Task: estimate the B2GP-PLYP-D3(BJ)//ωB97X-D3(BJ) result for the gas-phase dissociative electron attachment e⁻ + AlH(SMe) → Al(SMe)⁻ + H (remark: not checked against measurements).
Answer: thermodynamic energy threshold E$_{thr}$ at 0 K 1.46 eV

Q: What does CCSD(T)//ωB97X-D3(BJ) give for the gas-phase dissociative ionization e⁻ + HOBr → BrO + H⁺ + 2 e⁻ (remark: not checked against measurements)?
A: The thermodynamic energy threshold E$_{thr}$ at 0 K is 17.73 eV.

Task: estimate the PBE0-D3(BJ)//ωB97X-D3(BJ) result for the gas-phase dissociative electron attachment e⁻ + ZrCl2(OtBu) → ZrCl2⁻ + OtBu (remark: not checked against measurements).
Answer: thermodynamic energy threshold E$_{thr}$ at 0 K 3.98 eV

Task: estimate the r2SCAN-D4//ωB97X-D3(BJ) result for the gas-phase dissociative electron attachment e⁻ + In(NMe3) → In⁻ + NMe3 (remark: not checked against measurements; an atom's spin-orbit lowering may be too small).
Answer: thermodynamic energy threshold E$_{thr}$ at 0 K -0.01 eV

Q: What does r2SCAN-D4//ωB97X-D3(BJ) give for the gas-phase dissociative ionization e⁻ + Rh(Me-amd)(C2H4) → Rh(C2H4)⁺ + Me-amd + 2 e⁻ (Me-amd: N,N'-dimethylacetamidinato) (remark: not checked against measurements)?
A: The thermodynamic energy threshold E$_{thr}$ at 0 K is 10.33 eV.

Q: What does r2SCAN-D4//ωB97X-D3(BJ) give for dissociative electron capture by gaseous SCl$_{3}$ to give SCl$_{2}$⁻ and atomic chlorine (remark: not checked against measurements)?
A: The thermodynamic energy threshold E$_{thr}$ at 0 K is -1.10 eV.

Task: estimate the r2SCAN-D4//ωB97X-D3(BJ) result for the gas-phase electron-impact dissociative ionization CFI + e⁻ → I⁺ + CF + 2e⁻.
Answer: thermodynamic energy threshold E$_{thr}$ at 0 K 12.48 eV

Q: What does r2SCAN-D4//ωB97X-D3(BJ) give for the gas-phase dissociative ionization e⁻ + MoCl2(NMe2) → MoCl2 + NMe2⁺ + 2 e⁻ (remark: not checked against measurements; a ground state's spin is unsure; the ion is taken intact, though it has a lower isomer)?
A: The thermodynamic energy threshold E$_{thr}$ at 0 K is 11.90 eV.

Q: What does r2SCAN-D4//ωB97X-D3(BJ) give for the gas-phase ion-pair formation e⁻ + Ni(CO)3(PF3) → Ni(CO)2(PF3)⁻ + CO⁺ + e⁻ (remark: not checked against measurements)?
A: The thermodynamic energy threshold E$_{thr}$ at 0 K is 13.73 eV.

Q: What does r2SCAN-D4//ωB97X-D3(BJ) give for the gas-phase dissociative electron attachment e⁻ + GeF(OH) → Ge(OH)⁻ + F (remark: not checked against measurements)?
A: The thermodynamic energy threshold E$_{thr}$ at 0 K is 4.92 eV.

Q: What does CCSD(T)//ωB97X-D3(BJ) give for the CF + Cl⁻ channel of DEA to gaseous CFCl (remark: not checked against measurements)?
A: The thermodynamic energy threshold E$_{thr}$ at 0 K is -0.15 eV.

Q: What does ωB97M-V//ωB97X-D3(BJ) give for dissociative electron capture by gaseous SiFClI to give SiFCl⁻ and atomic iodine (remark: not checked against measurements)?
A: The thermodynamic energy threshold E$_{thr}$ at 0 K is 0.40 eV.

Task: estimate the PBE0-D3(BJ)//ωB97X-D3(BJ) result for the gas-phase dissociative electron attachment e⁻ + SeMe2 → SeMe + CH3⁻ (remark: not checked against measurements).
Answer: thermodynamic energy threshold E$_{thr}$ at 0 K 2.67 eV

Q: What does PBE0-D3(BJ)//ωB97X-D3(BJ) give for the gas-phase dissociative electron attachment e⁻ + MoO2Et → Mo(O)Et + O⁻ (remark: not checked against measurements)?
A: The thermodynamic energy threshold E$_{thr}$ at 0 K is 5.23 eV.

Task: estimate the PBE0-D3(BJ)//ωB97X-D3(BJ) result for the gas-phase dissociative ionization e⁻ + GeF4(OMe2) → GeF4 + Me2O⁺ + 2 e⁻ (remark: not checked against measurements).
Answer: thermodynamic energy threshold E$_{thr}$ at 0 K 9.99 eV

Q: What does ωB97M-V//ωB97X-D3(BJ) give for the gas-phase ion-pair formation e⁻ + Ag(CNMe) → Ag⁺ + CNMe⁻ (as loosely held pieces) + e⁻ (CNMe: methyl isocyanide) (remark: not checked against measurements)?
A: The thermodynamic energy threshold E$_{thr}$ at 0 K is 7.74 eV.

Task: estimate the ωB97M-V//ωB97X-D3(BJ) result for dissociative ionization of gas-phase SiF$_{2}$Cl by electron impact to give SiF$_{2}$⁺ + Cl + 2e⁻ (remark: not checked against measurements).
Answer: thermodynamic energy threshold E$_{thr}$ at 0 K 13.26 eV

Task: estimate the CCSD(T)//ωB97X-D3(BJ) result for Br⁻ formation from gaseous RuO$_{2}$Br$_{2}$ by electron-induced ion-pair dissociation, leaving RuO$_{2}$Br⁺ (remark: not checked against measurements; some of this molecule's thresholds have a large triples correction; a ground state's spin is unsure).
Answer: thermodynamic energy threshold E$_{thr}$ at 0 K 8.89 eV

Q: What does r2SCAN-D4//ωB97X-D3(BJ) give for the gas-phase electron-impact dissociative ionization TiCl$_{2}$(NH$_{2}$)$_{2}$ + e⁻ → Cl⁺ + TiCl(NH$_{2}$)$_{2}$ + 2e⁻ (remark: not checked against measurements)?
A: The thermodynamic energy threshold E$_{thr}$ at 0 K is 17.51 eV.

Task: estimate the B2GP-PLYP-D3(BJ)//ωB97X-D3(BJ) result for the gas-phase EI fragmentation TaCl$_{4}$(NC$_{4}$H$_{8}$) + e⁻ → [NC$_{4}$H$_{8}$]⁺ (rearrangement ion) + TaCl$_{4}$ + 2e⁻ (ligand: pyrrolidino) (remark: not checked against measurements).
Answer: thermodynamic energy threshold E$_{thr}$ at 0 K 8.79 eV

Q: What does r2SCAN-D4//ωB97X-D3(BJ) give for the gas-phase dissociative ionization e⁻ + AsF2Cl → AsF2 + Cl⁺ + 2 e⁻ (remark: not checked against measurements)?
A: The thermodynamic energy threshold E$_{thr}$ at 0 K is 16.55 eV.

Task: estimate the CCSD(T)//ωB97X-D3(BJ) result for the MoOBr$_{3}$ + Br⁻ channel of DEA to gaseous MoOBr$_{4}$ (remark: not checked against measurements; some of this molecule's thresholds have a large triples correction).
Answer: thermodynamic energy threshold E$_{thr}$ at 0 K -1.94 eV

Q: What does PBE0-D3(BJ)//ωB97X-D3(BJ) give for the gas-phase dissociative ionization e⁻ + AlMe(OiPr) → AlMe + OiPr⁺ (rearranged) + 2 e⁻ (remark: not checked against measurements)?
A: The thermodynamic energy threshold E$_{thr}$ at 0 K is 9.05 eV.

Task: estimate the B2GP-PLYP-D3(BJ)//ωB97X-D3(BJ) result for the gas-phase dissociative ionization e⁻ + ICl2 → ICl⁺ + Cl + 2 e⁻ (remark: not checked against measurements).
Answer: thermodynamic energy threshold E$_{thr}$ at 0 K 10.77 eV

Task: estimate the r2SCAN-D4//ωB97X-D3(BJ) result for the dissociative (e,2e) ionization of gas-phase SiH$_{2}$(NCO) to NCO⁺ and neutral SiH$_{2}$ (remark: not checked against measurements).
Answer: thermodynamic energy threshold E$_{thr}$ at 0 K 15.99 eV

Q: What does CCSD(T)//ωB97X-D3(BJ) give for the gas-phase dissociative electron attachment e⁻ + TeMeCl → TeMe + Cl⁻ (remark: not checked against measurements)?
A: The thermodynamic energy threshold E$_{thr}$ at 0 K is -0.94 eV.

Task: estimate the r2SCAN-D4//ωB97X-D3(BJ) result for the gas-phase ion-pair formation e⁻ + Sb(vinyl)Cl2 → Sb(vinyl)Cl⁺ + Cl⁻ + e⁻ (remark: not checked against measurements).
Answer: thermodynamic energy threshold E$_{thr}$ at 0 K 7.59 eV

Q: What does ωB97M-V//ωB97X-D3(BJ) give for the gas-phase dissociative ionization e⁻ + BCl(NEt2) → B(NEt2) + Cl⁺ + 2 e⁻ (remark: not checked against measurements)?
A: The thermodynamic energy threshold E$_{thr}$ at 0 K is 16.64 eV.

Task: estimate the B2GP-PLYP-D3(BJ)//ωB97X-D3(BJ) result for the gas-phase dissociative ionization e⁻ + MnCp(OH) → Mn(OH)⁺ + Cp + 2 e⁻ (remark: not checked against measurements).
Answer: thermodynamic energy threshold E$_{thr}$ at 0 K 10.75 eV

Task: estimate the r2SCAN-D4//ωB97X-D3(BJ) result for the gas-phase dissociative electron attachment e⁻ + SnCl3(OPh) → SnCl3⁻ + OPh (remark: not checked against measurements).
Answer: thermodynamic energy threshold E$_{thr}$ at 0 K -1.88 eV

Task: estimate the ωB97M-V//ωB97X-D3(BJ) result for the gas-phase ion-pair formation e⁻ + LaCp2 → LaCp⁺ + Cp⁻ + e⁻ (remark: not checked against measurements).
Answer: thermodynamic energy threshold E$_{thr}$ at 0 K 7.23 eV

Task: estimate the CCSD(T)//ωB97X-D3(BJ) result for the gas-phase ion-pair formation e⁻ + AsH2(tBu) → AsH(tBu)⁺ (rearranged) + H⁻ + e⁻ (remark: not checked against measurements).
Answer: thermodynamic energy threshold E$_{thr}$ at 0 K 10.15 eV